DFT results

r²SCAN run on crystalline AgTc in contact with amorphous HfO2 (remark: a learned potential made the glass; this method failed its lab check) finished: Φm,eff = 4.168 eV